{"compound": "LiAu3Cd", "space_group": "C2/c, #15", "method": "DFT (r2SCAN)", "theoretical bandgap energy [eV]": 0.00}
{"compound": "CaSnGeO5", "space_group": "C2/c, #15", "method": "an optimally tuned hybrid with spin-orbit coupling", "theoretical bandgap energy [eV]": 5.56}